crystal & method & shortest bond from adsorbate C to surface Ir [Å] & longest C-C bond length within the adsorbate [Å] \\
\hline
CCHCH2CCCHCHC adsorbed on the Ir(211) surface & rev-vdW-DF2 & 1.99 & 1.52 \\